Simulation summary

amorphous La2Si2O7, one H2O molecule, at one cell's bottleneck, in a ring of 2 La, 3 Si and 5 O atoms, centred 1.6 Å from the nearest atom of the undisturbed glass, closest contact H to O 1.39 Å, at the transition state
functional: r2SCAN+rVV10
remark: a learned potential made the glass; bonds of the glass change; for the intact gas, which may also react with the glass; a lower path may be missing
harmonic wavenumber of the guest with the glass held still (7th highest mode): 490 cm-1
harmonic wavenumber of the guest with the glass held still (8th highest mode): 470 cm-1

rock-salt magnesia, Re-on-Mg substitution (Re(Mg)), charge state +1, S = 1, approximate D4h symmetry
functional: PBEsol on HSE06 geometries
net spin on all the Mg atoms: 0.05 electrons
net spin on all the O atoms: 0.51 electrons
net spin on all the Re atoms: 1.44 electrons

amorphous HfO2 surface carrying 6.7 × 10¹⁴ OH/cm², band of the bend of OH bonded to two Hf (the highest in wavenumber of 5 such; one mode per cell) at the reacting site before the step O-HfCl3* + H2O → O-HfCl2(OH)* + HCl (earlier: HfCl4 binds at O-H and loses Cl as HCl), A_cell = 1.2 nm²
functional: DFT-PBEsol
remark: not checked against measurements; one small patch, and a learned potential made the glass
infrared intensity (per cell, field normal to the surface): 4.8 km/mol

freestanding (010)-oriented antipolar Pbca ZrO2 thin film with a thickness of 6 cation layers, Miller indices referred to a 10.1 × 5.3 × 5.1 Å cell, 2 HF adsorbed per 51 Å² surface cell on each side
functional: r2SCAN+rVV10
remark: not checked against measurements
mean cation Bader charge in cation layer 1 (counted from the surface, mean of both faces): 2.69 e
mean cation Bader charge in cation layer 2 (counted from the surface, mean of both faces): 2.68 e
mean cation Bader charge in cation layer 3 (counted from the surface, mean of both faces): 2.68 e

α-cristobalite SiO2(101) surface with 4.9 single silanol groups per nm², C atom (in C12H29O4Zr; bonded to 3 H and C; one of 8 alike) of reacted Zr(OiPr)4 (turned into C12H29O4Zr (with H from the slab, on O)), adsorbed at an areal density of 0.61/nm²
functional: r2SCAN ΔSCF on r2SCAN+rVV10 geometries
remark: its lab check passed, but had no case like this; other products may be lower
core-level C 1s binding energy (from the vacuum level of the adsorbate-free surface, calibrated to one measured line): 289.79 eV

non-crystalline Hf2Si2O5N2, reaction Si-N + HCl → Si-Cl + H-N of one molecule with one Si-N bond, cleavage of one 1.7 Å bond selected for a low-lying TS, attacked Si coordinated to 3 O and 1 N, departing N to 2 Si and 2 Hf at 88°, 121° and 142° relative to the cleaved bond
functional: transition-state theory on r2SCAN+rVV10
remark: not checked against measurements; a learned potential made the glass; the highest of 2 saddles; includes the molecule's move from another atom, where it may react more easily; the attacked bond doesn't fully break; no tunnelling or back reaction
log10 of the prefactor in s⁻¹ (including the zero-point term, 25 °C): 13.3
log10 of the prefactor in s⁻¹ (including the zero-point term, 400 °C): 13.0
log10 of the prefactor in s⁻¹ (including the zero-point term, 900 °C): 12.9

N at the Σ5 (001) twist grain boundary in fcc Ir, 1.35 solute atoms per nm²
functional: DFT (r2SCAN)
remark: this method missed its lab check
segregation energy from its most stable site in bulk Ir (negative if bound) (most stable site): -1.57 eV

non-crystalline Nb2O5, reaction Nb-O + HF → Nb-F + H-O of one molecule with one Nb-O bond, one representative site, d(Nb–O) = 2 Å, ∠Nb–O–Nb = 163°, attacked Nb bound to 6 O, leaving O to 2 Nb
functional: r2SCAN+rVV10
remark: a learned potential made the glass; other bonds change too
zero-point correction to the energy of the molecule beside the bond before it reacts (relative to the free gas and the empty glass): 0.03 eV

non-crystalline Ga-Zn oxide of metal composition Ga:Zn = 2:1, Zn atom (bonded to 4 O; 3.81 Å from the defect) at an O vacancy (charge 0; the missing O was bonded to 3 Ga; nearest metals Ga at 1.3 Å, Ga at 1.8 Å, Ga at 2.9 Å, Zn at 3.4 Å and Ga at 3.5 Å)
functional: LAK on r2SCAN geometries
remark: such values missed their lab check; a learned potential made the glass; includes a lasting rearrangement of the glass
quadrupole coupling C_Q of ⁶⁷Zn: -16.7 MHz

the reaction CH3CH(CH3)OH* → CH3C(CH3)OH* + H* on Ru(0001) precovered with 1.9 chd per nm², 1.59 nm² cell, chd: 1,3-cyclohexadiene
functional: RPBE//rev-vdW-DF2
remark: the reactant is unbound in this method, so this means little
activation barrier from the adsorbed reactant: 1.18 eV

amorphous In2O3 (a-In2O3), In atom (neighbours O at 2.05, 2.11, 2.16 and 2.19 Å; H at 1.88 Å; nearest metal In at 3.25 Å; 1.88 Å from the defect) at interstitial H (charge -1; as H on metal; nearest metals In at 1.9 Å, In at 2.7 Å, In at 2.9 Å, In at 3.1 Å and In at 3.2 Å)
functional: LAK ΔSCF on r2SCAN geometries
remark: not checked against measurements; a learned potential made the glass; usually not the lowest form at this charge; without the cell's charged background, about 0.2 eV higher per unit of positive charge
core-level In 3d binding-energy shift (relative to its element's mean in the defect-free film): -0.48 eV

wurtzite zinc(II) oxide, Co-on-Zn substitution (Co(Zn)), total magnetic moment 4 μB for q = +1 and 3 μB for q = 0
functional: DD-r2SCAN
transition level above valence band (+1/0): 1.44 eV
transition level below conduction band (+1/0): 1.91 eV

clean (111) surface of copper, surface Cu atom (bonded to 9 Cu, and to Ge of the adsorbate; level with the adsorbate-free surface's top heavy atom) beside intact adsorbed Ge(OMe)4, adsorbed at an areal density of 1.14/nm²
functional: RPBE ΔSCF on r2SCAN+rVV10 geometries
remark: its lab check passed, but had no case like this; at best metastable, as a reacted form is lower
core-level Cu 2p3/2 binding energy (from the Fermi level, calibrated to one measured line): 932.91 eV
core-level Cu 2p3/2 binding-energy shift (relative to the substrate's own line): 0.10 eV

Si2H6 adsorbed on Si-terminated NbSi2(10-12) precovered with 3.9 N(CH3)2 per nm², 1.53 nm² cell
functional: r2SCAN+rVV10//rev-vdW-DF2
remark: a rough estimate, and no saddle
energy to press the molecule through the layer, relative to the gas: 0.03 eV

CH3N(CH2)CHC(CH2)O adsorbed on Ni/Si-terminated NiSi(010) (axes b < a < c)
functional: rev-vdW-DF2
shortest bond from adsorbate C to surface Si: 1.95 Å
shortest bond from adsorbate O to surface Si: 1.71 Å
longest C-C bond length within the adsorbate: 1.48 Å
C-O bond length within the adsorbate: 1.35 Å
longest C-N bond length within the adsorbate: 1.45 Å

4H-SiC (P63mc), Ti on Si's site next to interstitial O, 4H polytype, charge +1, spin 1/2, on the quasi-cubic site of Si, about Cs symmetry, nucleus: C with 4 Si at 1.88 to 1.89 Å, 2.9 Å from the atom with the most spin, mean of 2 alike
functional: r2SCAN on HSE06 geometries
net spin on the atom (in its Voronoi cell): 0.044 electrons